First-principles data

Compound & Space group & Method & Result & measured \\
\hline
Mg$_{4}$TlAs$_{3}$ & P4/mmm, No. 123 & DFT (r2SCAN) & mean atomic volume 24.9 A^3/atom & - \\
CuMnO2 & C2/m & DFT (r2SCAN) & volumetric mass density 5.46 g/cm^3; cohesive energy (E$_{coh}$) 4.72 eV/atom & density = 5380 kg/m³ (crednerite) \\
RbFe$_{2}$Cl$_{2}$F$_{5}$ & P2$_{1}$/m, No. 11 & hybrid DFT (HSE06) & calculated smallest direct band-gap energy E$_{g}$,dir 4.01 eV & - \\
RbLuO$_{2}$ & R-3m, No. 166 & r2SCAN+rVV10 & E$_{f}$ -3.02 eV/atom & - \\